Computed values

compound & space group & case & functional & result \\
\hline
CrSe2 & R3m & at 300 K & r²SCAN+rVV10 & phonon thermal conductivity (κ_ph) 27 W/m-K; κ_lat without phonon-isotope scattering 28 W/m-K; κ_lat (grain size 100 nm) 13 W/m-K; lattice thermal diffusivity 14 mm²/s; C_V 1.90 MJ/(m³ K); heat-capacity-weighted phonon–phonon linewidth in per cent of frequency 0.80 \\
PbSb2O6-type SrSb2O6 & P-31m & at 600 K & r²SCAN & phonon thermal conductivity along the a axis 6.2 W/m-K; κ_lat (b axis) 6.2 W/m-K; lattice thermal conductivity along the c axis 2.4 W/m-K \\
zinc manganese oxide & I4_1/amd & at a temperature of 600 K & r²SCAN+U & phonon thermal conductivity (κ_ph) 9.0 W/m-K; κ_lat without phonon-isotope scattering 9.1 W/m-K; κ_lat (grain size 100 nm) 5.9 W/m-K; lattice thermal diffusivity 2.5 mm²/s; C_V 3.55 MJ/(m³ K); heat-capacity-weighted phonon–phonon linewidth in per cent of frequency 3.1 \\
ScWMoO6 & P-31c & at a temperature of 300 K & r²SCAN+U & phonon thermal conductivity (κ_ph) 12 W/m-K; κ_lat without phonon-isotope scattering 12 W/m-K; κ_lat (grain size 100 nm) 5.7 W/m-K; lattice thermal diffusivity 4.3 mm²/s; C_V 2.65 MJ/(m³ K); heat-capacity-weighted phonon–phonon linewidth in per cent of frequency 1.5 \\